[HSE06 (relaxed in HSE06)] F_i in a-In-Ga-Zn-O (In:Ga:Zn = 2:1:3), site of a threefold-coordinated fluoride anion at charge -1, F bound to Zn at 2.13 Å and In at 2.36 and 2.45 Å, EF at the bottom of the conduction band, with respect to ½F₂ (remark: a learned potential made the glass; not checked against measurements; one site in one model): formation energy (charge -1) = -2.62 eV
[transition-state theory on optB88-vdW//r2SCAN+rVV10] Cu (111), bare, reaction HfCp(NMe2)3 → Hf(C5H5)(NMe2)2* + NMe2* (HfCp(NMe2)3 = (cyclopentadienyl)tris(dimethylamido)hafnium) at a full inhibitor layer of butanethiol (bound by BuSH → C4H9S* + ½ H2; 6.1 per nm²), 1.48 nm² slab cell, gas phase at 10 Pa (remark: not checked against measurements; a surface atom is drawn up, over an unknown barrier; from a constrained structure, not a true saddle; includes a rearrangement of the surface; the final products' energy is unknown; the inhibitors move aside, over an unknown barrier; with estimated vibrations): log10 of the net rate per site in s⁻¹, ignoring competing reactions (150 °C) = -26.4, log10 of the net rate per site in s⁻¹, ignoring competing reactions (250 °C) = -22.4, log10 of the net rate per site in s⁻¹, ignoring competing reactions (350 °C) = -19.7
[r2SCAN+rVV10//rev-vdW-DF2] the reaction Mo((CH3)3CN)(N(CH3)2)* → Mo((CH3)3CN)* + N(CH3)2* on Mo(111) (remark: the same calculation in rev-vdW-DF2 missed its lab check): activation barrier from the adsorbed reactant = 0.85 eV
[r2SCAN on r2SCAN+rVV10 geometries] unsupported 6-cation-layer Hf₀.₅Zr₀.₅O₂ (001) slab cleaved from the tetragonal P42/nmc phase, indexing cell: 3.6 × 3.6 × 5.2 Å, cation order: alternating Hf/Zr planes, NH₃ coverage: 2 per 26 Å² cell on each face (remark: not checked against measurements; it may have no barrier to the lower form; only metastable): surface energy (mean of both faces, relative to the crystal and free NH3 at 0 K) = 0.53 J/m2, energy relative to the bulk monoclinic (P21/c) phase and free NH3 at 0 K = 255.0 meV per cation, energy change from the bare film (per NH3 taken up, negative if favorable) = -0.717 eV
[PBE0-D3(BJ)] gaseous SbH2Me: dipole moment = 0.76 D, HOMO energy = -7.03 eV, calculated HOMO-LUMO gap = 6.46 eV, zero-point energy = 130.3 kJ/mol, standard entropy at 298 K = 284 J/(mol K), harmonic wavenumber of the strongest infrared band = 1950 cm-1
[DD-r2SCAN] monoclinic HfO₂ (space group P2₁/c), rhodium at an interstitial site (Rhᵢ), spin magnetic moments of 1 and 0 μB in charge states +2 and +1, respectively (remark: such values missed their lab check): relaxation energy (charge +2, from the geometry of charge +1) = 0.94 eV, Huang Rhys factor (charge +2, from the geometry of charge +1) = 25, effective phonon energy (charge +2, along the +2/+1 configuration coordinate) = 30 meV, relaxation energy (charge +1, from the geometry of charge +2) = 1.00 eV, Huang Rhys factor (charge +1, from the geometry of charge +2) = 26, effective phonon energy (charge +1, along the +2/+1 configuration coordinate) = 32 meV
[r2SCAN ΔSCF] α-Al₂O₃, aluminum-site germanium complexed with hydrogen at an interstitial site (Ge_{Al}–Hᵢ), charge -2, atom: Al with 1 H at 1.72 Å and 6 O at 1.90 to 2.05 Å, 1.7 Å from the defect (remark: such values missed their lab check, which had only other elements): core-level Al 2p binding-energy shift (relative to the perfect crystal) = -0.66 eV, initial-state part of the Al 2p shift (relative to the perfect crystal) = -0.39 eV, final-state (screening) part of the Al 2p shift (relative to the perfect crystal) = -0.27 eV
[PBEsol on HSE06 geometries] HfSiO₄ (space group I4₁/amd), antisite silicon on the hafnium sublattice (Si_{Hf}), charge +1, spin 1/2, about C1 symmetry, nucleus: O with 1 Si at 1.57 Å and 1 Hf at 2.05 Å, 2.57 Å from the atom with the most spin (remark: a lower, rearranged state exists): isotropic ¹⁷O hyperfine coupling a = -11.3 MHz, axial ¹⁷O hyperfine coupling b (A∥ = a + 2b) = -23.1 MHz, quadrupole coupling eQVzz/h of ¹⁷O = -2.26 MHz, net spin on the atom (in its Voronoi cell) = 0.147 electrons
[HSE06 on r2SCAN+rVV10 geometries] Hf₀.₅Zr₀.₅O₂ with the monoclinic P21/c structure, Mg acceptors on 3.12% of the cation sublattice, O-site vacancies (1.56%) providing charge compensation, zero external stress, random alloy modelled by one Zr₁₆Hf₁₅MgO₆₃ SQS (remark: not checked against measurements): calculated band gap (counting any defect levels) = 5.38 eV
[binary-encounter-Bethe (BEB) theory on Hartree-Fock orbitals with an ωB97M-V threshold] gaseous RuOBr3, name: tribromooxoruthenium (remark: not checked against measurements; Hartree-Fock's electronic state may differ from DFT's): total electron-impact ionization cross section at 10 eV = 0.0442 Å², total electron-impact ionization cross section at 12 eV = 0.549 Å², total electron-impact ionization cross section at 15 eV = 2.71 Å², total electron-impact ionization cross section at 20 eV = 6.59 Å², total electron-impact ionization cross section at 30 eV = 11.7 Å², total electron-impact ionization cross section at 50 eV = 15.6 Å²
[optB88-vdW//r2SCAN+rVV10] amorphous SiO₂ surface bearing 4.1 OH groups per nm², inhibitor layer of isopropanol (bound by iPrOH → C3H7O* + H*, opening a bond of the surface), lateral cell area: 1.45 nm² (remark: r2SCAN+rVV10 missed its lab check on layers' densities and losses; one patch of a glass that a learned potential made; sensitive to the site; the slab has a lower form; this layer may not form): reaction energy per added molecule (from 0 to 0.7 per nm²) = -1.52 eV
[HSE06 on r2SCAN geometries] GaN (space group F-43m), Ca on Ga's site at the intrinsic stacking fault on (111), in the q = -1 charge state (remark: not checked against measurements): segregation energy (on the site nearest the fault plane, negative if bound, from the side of the polar fault on which the guest's energy is lower) = -0.045 eV